First-principles data

Within ωB97M(2)//PBE0-D3(BJ), the gas-phase reaction SiH3(NEt2) + H2O → SiH2(NEt2)(OH) + H2 (remark: not checked against measurements; the barrier from the reactants' complex may be much higher) is found to have a Δ‡H (one step, 298 K, from separated reactants) of 128.6 kJ/mol.